[PBEsol] hexagonal WVS2Te2 [P-6m2]: electronic density of states near the Fermi level (within about 0.2 eV) = 0.690 states/eV per atom, spin polarisation near the Fermi level = -34.26 %, maximum spin magnetic moment on a single atom = 0.778 μ_B
[SCAN] rhombohedral SrCO3 [R3m], +1.5% [0001] uniaxial strain: computed direct gap Eg,dir = 5.237 eV
[PET-MAD-S 1.6 (machine-learned potential)] trigonal Mo4W3Nb2 [P-3m1]: B0 = 188 GPa
[PET-MAD-S 1.6 (machine-learned potential)] tetragonal AgRuScY [P4mm]: wavenumber of the lowest-lying optical phonon at the Brillouin zone centre (negative if imaginary) = 93.16 1/cm